Calculated properties

- O(2×2)/Ru(0001) surface with hcp-site O at 1/4 ML coverage, surface Ru atom (bonded to H and 9 Ru, and to Si of the adsorbate; 1.1 Å below the adsorbate-free surface's top heavy atom) beside reacted SiH3(NiPr2) (split into C6H14NSi (on O and Ru) and 3 × H (on Ru)), coverage 0.99 × 10¹⁴ cm⁻²: r2SCAN+rVV10 (remark: other products may be lower) d_Ru-H 1.66 Å, shortest Ru-Ru bond distance 2.58 Å, largest bond length d(Ru–Ru) 2.81 Å, Ru(surface)-Si(adsorbate) bond distance 2.41 Å